formula; symmetry; system; method; remark; result; experiment
Nb2CoSi2; C2/m; (001) surface, 15.9 Å film; GGA-PBEsol; -; calculated band gap 0.00 eV; -
AgInSe2; R3m; (11-20) surface, 6.5 Å thick film; HSE03; doubtful: this k-mesh is coarse for a metal; ionization potential 5.85 eV; -
rock-salt GaTe; Fm-3m; -; GGA-PBEsol; -; density of states within about 0.4 eV of the Fermi level 0.399 states/eV per atom; -
CsPdTe; C2/m; (010) surface, 4.6 Å thick film; GGA-PBEsol; -; surface energy 0.59 J/m²; -
TiCuB; Cmcm; (001) surface, 6.0 Å thick film; HSE06; doubtful: it includes the strain energy of another functional's geometry; surface energy 2.96 J/m²; -
KH2N; P21212; neutral N interstitial, 32-atom cell; r2SCAN+D4; -; "net spin moment of the cell 1 μB; largest spin moment on one atom 0.326 μB"; -
orthorhombic Ba2SiO4; -; Lu_Ba center (7-fold site), 1 out of 8; r2SCAN+rVV10; -; substitution energy 2.08 eV; -
ordered In0.75Ga0.25P; R3m; V_P (q = 0) center (site 3 of 8), 48-atom simulation cell, with respect to the elemental phases; GGA-PBEsol; doubtful; formation energy 2.40 eV; -
TiGa2F8; C2/m; (010) surface, 6.9 Å film; GGA-PBEsol; -; calculated smallest direct gap 3.264 eV; -
Cs2PdTeSe; Pmc21; -; GGA-PBEsol; -; static dielectric constant 10.9; -
SrMg2I6; C2/m; two-dimensional crystal, 2-layer-thick film; r2SCAN+D3(BJ); -; electron affinity 2.70 eV; -
NiAs-type TiSe; -; Ag_Ti center, 1 out of 18; SevenNet-0 (machine-learned potential); -; substitution energy 2.03 eV; -
NaSrCuF6; P312; neutral Sr interstitial, 27-atom cell; HSE06; doubtful; calculated widest gap near the Fermi level 2.820 eV; -
Ca2AuGa; Amm2; (010) surface, 4.1 Å thick film; HSE06; doubtful: it includes the strain energy of another functional's geometry; surface energy 0.66 J/m²; -
NiCu; C2/m; (001) surface, 3.8 Å film; r²SCAN; doubtful: it includes the strain energy of another functional's geometry; surface energy 1.96 J/m²; -
Sr2ZrSnO6; P21/c; -; r2SCAN+D3(BJ)-ATM; -; mean electron effective mass 0.59 electron masses; -
LaLuAl2O6; Imm2; V_La (q = 0) center, 40-atom simulation cell; GGA-PBEsol; -; "net spin moment of the cell 2.998 μB; largest spin moment on one atom 0.438 μB"; -
Ca2CdAsBi; Cmc21; (110) surface, 8.6 Å film; r2SCAN+D3(BJ)-ATM; -; calculated smallest direct gap 0.612 eV; -
matlockite-type TbOCl; -; (100) surface, 3.9 Å thick film; GGA-PBEsol; -; net magnetic moment 2.00 μB per atom; -
LiC2O2; C2/m; P substituting for C (site 2 of 2), 1 in 20; LDA; -; "net spin moment of the cell 1 μB; largest spin moment on one atom 0.182 μB"; -
BeZnSiGeAs4; I-4; -; HSE06; -; "hole mass (harmonic mean over directions) 0.198 m_e; energy of mixing from BeZnGe2As4 and BeZnSi2As4 in the I-4 structure 3.834 meV/atom"; -
PbSe; P63/mmc; (11-20) surface, 4.2 Å thick film; mTASK; -; calculated band gap 2.33 eV; bulk PbSe (phase not stated): band gap 0.27 eV (300 K, at L point)
Au3Ag2; I4/mmm; V_Au (q = 0) center (next to 4 Ag and 8 Au), 25-atom host supercell, Ag-rich regime; rMS-RPBEl; doubtful: it includes the strain energy of another functional's geometry; formation energy 0.70 eV; -
α-SrSiO3; C2/c; Mn substituting for Si (site 2 of 2), 1 in 6; PBEsol+U; -; "net spin moment of the cell 3 μB; largest spin moment on one atom 2.758 μB"; -